DFT results

| Compound | Space group | Case | Functional | Remark | Electron work function [eV] |
|---|---|---|---|---|---|
| Nb-W-Mo compound NbW$_2$Mo | No. 71 | (0 1 0) surface, 6.7 Å thin film | r²SCAN+SOC | - | 4.7 |
| Co-Ni-Ga compound CoNi$_2$Ga$_3$ | No. 123 | (1 0 1) surface, 10.7 Å thin film | HSEsol | - | 4.3 |
| Hf4Fe | I4/m | (100) surface, 3.8 Å film | GGA-PBEsol | - | 3.4 |
| Sc-Rh-Ni-Sn compound Sc$_3$RhNi$_2$Sn$_3$ | - | film with its surfaces parallel to the (10-10) planes, around 13 Å in thickness, indices relative to the ordered structure's axes, outermost Sc exchanged for Ti | HSE | doubtful | 4.1 |
| HfNb$_2$Sb (hafnium niobium antimonide) | No. 63 | (0 0 1) surface, 7.1 Å thin film | r²SCAN | - | 3.9 |
| MnNi5 | - | (10-10) film, about 7 Å thick ({11-20} on the underlying hexagonal axes), with Pt for the outermost Ni | BLYP | - | 5.0 |
| PtCu4 | I4/m | (001) surface, 5.5 Å film | r²SCAN+SOC | doubtful: the k-mesh, or the interpolation on it, may be too coarse | 4.9 |
| Pd-Au-Sn compound Pd$_4$AuSn | No. 12 | (1 0 0) surface, 4.2 Å thin film | r²SCAN | - | 4.5 |
| La-Ni-Cu-Ga compound LaNiCuGa | No. 160 | (11-20) surface, 10.5 Å thin film | r²SCAN+rVV10 | - | 3.6 |
| D019 SnTi$_3$(10-11) | - | 3.4 Å thin film | GGA-PBEsol | - | 3.8 |
| LaRh$_2$P$_2$ (lanthanum rhodium phosphide) | No. 139 | (1 0 0) surface, 6.2 Å thin film | r²SCAN+SOC | - | 4.1 |
| PbTe$_3$ (lead telluride) | No. 129 | (1 0 0) surface, 11.2 Å thin film | optPBE-vdW | - | 4.5 |
| Hf-Ga-Al compound Hf$_2$Ga$_2$Al | No. 43 | (1 0 0) surface, 11.6 Å thin film | r²SCAN | - | 4.0 |
| Sc-Zr compound ScZr$_8$ | - | film with its surfaces parallel to the (001) planes, film thickness ~9 Å | HLE17 | - | 3.8 |
| Sn$_5$S$_6$ (tin sulfide) | No. 12 | (0 1 0) surface, 5.6 Å thin film | r²SCAN+rVV10 | - | 4.9 |
| Ta-Pt-Ni compound TaPt$_2$Ni | No. 59 | (1 0 0) surface, 11.0 Å thin film | HSEsol+SOC | - | 5.1 |
| ZrTeS$_4$ | - | Sb-for-Te substitution in a sheet, sublattice concentration 1/6 | WC | - | 6.0 |
| Co-Pt compound CoPt$_8$ | No. 139 | (1 0 0) surface, 16.5 Å thin film | GGA-PBEsol | - | 5.3 |
| HfIr2Zn | Fm-3m | (110) surface, 8.8 Å film | HSE | - | 4.5 |
| In2Al | Fddd | (010) surface, 9.7 Å film | r²SCAN | - | 4.1 |
| V-Pt-Ga compound VPtGa | No. 107 | (1 1 0) surface, 9.8 Å thin film | HSE | - | 4.4 |
| MnFeS3 | P21/m | (100) surface, 11.1 Å film | r²SCAN | doubtful: the cell isn't fully relaxed | 5.6 |
| Fe-Co-Ni compound Fe$_3$Co$_2$Ni | No. 156 | (11-20) surface, 3.7 Å thin film | GGA-PBEsol | not the ground state | 4.3 |
| Mg-Y-Pt compound Mg$_4$YPt$_2$ | No. 136 | (0 0 1) surface, 11.1 Å thin film | r²SCAN+D3(BJ)-ATM | - | 3.8 |
| CoTe | P4/nmm | sheet, 3 layers | TASK | - | 3.9 |
| Hf$_2$Mo$_3$Si$_4$ (hafnium molybdenum silicide) | No. 14 | (0 1 0) surface, 13.4 Å thin film | r²SCAN+SOC | - | 3.8 |
| W3MoC4 | Imm2 | (100) surface, 4.3 Å film | GGA-PBEsol | - | 4.5 |
| Pd-Au-In compound Pd$_4$AuIn | No. 12 | (0 1 0) surface, 3.9 Å thin film | MVS | - | 4.7 |
| TaPt2Si3 | - | (010) film, about 9 Å thick (on the ordered crystal's own axes), with Ti for the outermost Ta | LDA | - | 3.9 |
| Nb5Mo4 | P-3m1 | (0001) surface, 8.3 Å film | r²SCAN | - | 3.8 |
| ordered PbS$_{0.4}$Se$_{0.6}$(0 0 1) | No. 71 | 10.6 Å thin film | GGA-PBEsol | - | 4.2 |
| Mg-Au-Sn compound Mg$_8$Au$_3$Sn$_2$ | No. 65 | (0 1 0) surface, 13.7 Å thin film | HSE | - | 4.5 |